Computed values

With PBE, we obtain for SnCuO2 (Pm) a D(E) averaged from about 0.4 eV below to about 0.4 eV above EF of 0.389 states/eV per atom.
Calculations on the (100) face of orthorhombic zinc germanium dinitride (d_slab = 13.6 Å) with PBE yield a conduction band minimum below the vacuum level of 4.01 eV.
With PBEsol, we obtain for the (010) surface of Na2S (Pnma) (6.5 Å film) a conduction band minimum below the vacuum level of 2.34 eV.
Calculations on the (001) surface of ZrTi4N5 (I4/m) (6.5 Å film) with PBE yield a WF of 2.77 eV.
Calculations on a 2D slab of iron(III) chloride with LAK yield a highest spin moment of any atom of 4.047 μB.
With revPBE, we obtain for the (10-10) face of ε-tantalum mononitride (P-62m) (d_slab = 7.5 Å) a D(E) averaged from about 0.2 eV below to about 0.2 eV above EF of 0.379 states/eV per atom.
Calculations on a sheet of BiAsSe2Te (R3m) (1 layer) with LDA (remark: doubtful) yield a conduction band minimum below the vacuum level of 5.11 eV.
Calculations on the (110) surface of VAu4 (I4/m) (13.8 Å film) with rSCAN yield a net magnetization of 0.53 μ_B/atom.
Calculations on the (10-10) face of indium gallium nitride (InGaN2) (R-3m) (d_slab = 5.5 Å) with LDA yield a WF of 5.12 eV.
Calculations on the (100) face of strontium tin phosphide (SrSnP) (P4/nmm) (d_slab = 8.6 Å) with PBEsol yield a surface energy γ of 0.77 J/m².
With PBE+D3(BJ), we obtain for a 2D slab of SnZrSe2Te2 (Pm) (2L) a D(E) averaged from about 0.2 eV below to about 0.2 eV above EF of 0.269 states/eV per atom.
With PBEsol, we obtain for the (10-10) face of Co-Cu compound Co2Cu (P-3m1) (d_slab = 8.5 Å) a surface energy γ of 2.61 J/m².
With PET-OMat-S (machine-learned potential), we obtain for an antimony atom occupying a tellurium lattice site (next to 6 Ge) in Sc2Ge2Te5 (P-3m1) (1/20 substitution) (remark: doubtful: it includes the strain energy of another functional's geometry) an energy of substitution of 0.23 eV.
With PBE+D3(BJ), we obtain for Sn3SSe5 (P3m1) a unit-cell parameter a of 3.806 Å and a c lattice constant of 17.90 Å.
Calculations on the (001) face of low cristobalite (silicon dioxide) (d_slab = 12.4 Å) with r2SCAN+D4 (remark: doubtful: it includes the strain energy of another functional's geometry) yield a surface energy γ of 2.21 J/m². As measured, SiO2 (phase not stated) has a mean surface energy of 0.287 J/m².
With PET-MAD-S 1.6 (machine-learned potential), we obtain for Al6P3Sb2As (C2) a shear modulus (VRH average) of 37.92 GPa, a modulus of elasticity (Hill average) of 95.35 GPa, a max. Γ phonon freq. (computed cell) of 390.9 cm⁻¹ and an alloy formation enthalpy from the P-4m2 parent compounds Al2PSb and Al2PAs of 8.857 meV per atom.
Calculations on titanium vanadium oxide (TiVO4) (Cm) with LDA yield a formation energy from the elements of -3.05 eV/atom.
Calculations on the (0001) face of Li-Ag compound LiAg2 (P-3m1) (d_slab = 20.5 Å) with RPBE yield a WF of 3.81 eV.
With PBE, we obtain for a neutral tantalum-site vacancy (site 2 of 2) in hafnium tantalum carbide (Hf2Ta3C5) (C2/m) (30 atoms per supercell) an average outward relaxation of the first-neighbor shell around the defect of 0.090 Å and a maximum displacement of a host atom from its unrelaxed position of 0.117 Å.
With PBE, we obtain for ZrHfSO3 (Amm2) (remark: doubtful) an average electron effective mass of 0.47 mₑ.
Calculations on the (001) face of palladium monosilicide (P4/nmm) (d_slab = 15.1 Å) with PBE yield a WF of 4.17 eV.
With PBEsol+D3, we obtain for the (11-20) face of gallium aluminum nitride (GaAlN2) (P3m1) (d_slab = 4.7 Å) a conduction band minimum below the vacuum level of 3.83 eV.
With PBEsol, we obtain for a neutral tin-on-germanium antisite in SnMg2GeO6 (R3) (40 atoms per supercell) an average outward relaxation of the first-neighbor shell around the defect of 0.124 Å and a maximum displacement of a host atom from its unrelaxed position of 0.163 Å.
Calculations on a neutral hafnium-on-titanium antisite in hafnium titanium nitride (HfTi2N3) (P-3m1) (24 atoms per supercell) with PBE yield an average outward relaxation of the first-neighbor shell around the defect of 0.030 Å and a maximum displacement of a host atom from its unrelaxed position of 0.053 Å.